The reaction O-H* + TiF4 → O-TiF3* + HF (first ligand exchange) on hydroxylated α-Al₂O₃(0001) with 15.3 bridging OH per nm² (computational cell spanning 1.37 nm^2) was studied in HSE06-D3(BJ)//r²SCAN+rVV10, where its calculated thin-slab band gap including surface states before the reaction equals 5.65 eV, its vacuum-referenced highest occupied level of the unreacted slab equals -6.33 eV, its slab ε_LUMO referenced to the vacuum level (before reaction) equals -0.68 eV, its calculated E_gap (thin slab, incl. surface states, TS) equals 5.03 eV, its calculated band gap of the thin slab after the reaction step (surface states included, any gas-phase product removed) equals 5.34 eV and its post-reaction HOMO level of the slab relative to E_vac (any gaseous by-product removed) equals -7.58 eV.